Simulation summary

elementary step SiCl$_2$F$_2$* + * → SiCl$_2$F* + F* on NiSi$_2$(111) with Si termination / rev-vdW-DF2 (remark: DFT didn't follow the whole path) / d$_{TS}$(Si-F), breaking bond: 1.79 Å / magnitude of the TS imaginary frequency with the slab atoms held fixed: 55 cm⁻¹ / net QTAIM charge on the adsorbate in the transition state: -0.55 e / ZPE correction to E$_a$,fwd: -0.05 eV
C adatom on Rh(111) already carrying 4.0 I atoms/nm², A = 1.01 nm² / optB88-vdW//rev-vdW-DF2 (remark: the same calculation in rev-vdW-DF2 missed its lab check on clean surfaces) / formation energy w.r.t. CH$_4$(g) + H$_2$(g): 1.88 eV / E$_{ads}$ − E$_{ads}$(clean surface), positive if weaker: 0.41 eV
reaction of adsorbed BF with adsorbed H to form adsorbed HF and adsorbed B on tungsten (110) / RPBE//rev-vdW-DF2 (remark: not checked against measurements) / ΔE$_r$ (each adsorbed species calculated separately): 2.04 eV
regular In–O bond near the a-SiO$_2$/a-InGaZnO$_4$ interface (model 2), 0.4 Å into the amorphous SiO2 from interface 1, total charge 0, reaction: In-O + H2O → In-OH + H-O / r2SCAN+rVV10 (remark: one path at one site in one model; the bonds that change differ from those named; an end point may not be fully relaxed; the path dips below its end; the start differs between HSE06 and r2SCAN; not checked against measurements) / energy of reaction (final minus initial state): 1.33 eV
gas-phase dissociation AlMe2(tBu)⁺ → AlMe2⁺ + tBu / ωB97M-V//ωB97X-D3(BJ) (remark: not checked against measurements) / dissociation energy at 0 K: 1.39 eV
pristine (100) surface of TiN, reaction [C4H10O3P]* + Mo(cht)(CO)3 → [C4H10O3P]Mo(cht)(CO)2* + CO (Mo(cht)(CO)3 = tricarbonyl(cycloheptatriene)molybdenum) at a full inhibitor layer of butylphosphonic acid (bound by BuPO3H2 → PC4H10O3* + ½ H2; 5.6 per nm²), less one molecule per cell,, 10 Pa gas pressure, 1.78 nm² cell / transition-state theory on r2SCAN+rVV10 (remark: not checked against measurements; a higher saddle may lie on the way; a spectator ligand has slipped on or left its metal; its electronic state is in doubt; with estimated vibrations) / Arrhenius activation energy of the surface reaction starting from the adsorbed state at 250 °C: 3.31 eV / log10 of the forward prefactor in s⁻¹ at 250 °C, with the adsorbed state as the initial state: 10.8 / log10 of the forward rate constant from the adsorbed state (s⁻¹) at 250 °C: -21.1
amorphous hydrogenated silicon nitride (SiN:H) with 20 atomic percent hydrogen (simulation cell Si$_{44}$N$_{62}$H$_{26}$), reaction Si-N + HBr → Si-Br + H-N of one molecule with one Si-N bond, at one 1.79 Å bond picked for a low product and as typical, with the attacked Si bonded to 1 H and 3 N, and the leaving N to 1 H and 2 Si at angles of 109° and 136° to the bond / rev-vdW-DF2 on r2SCAN+rVV10 geometries (remark: the same calculation in r2SCAN+rVV10 missed its lab check on reaction energies; the glass is a bond-switching model; the molecule falls apart with no barrier; includes a lasting rearrangement of the glass) / reaction energy relative to the gas-phase molecule and the pristine glass (negative = exothermic): -1.03 eV
the gas-phase dissociative electron attachment e⁻ + Ti(O)H → TiH + O⁻ / r2SCAN-D4//ωB97X-D3(BJ) (remark: not checked against measurements) / thermochemical reaction threshold ΔE(0 K): 5.56 eV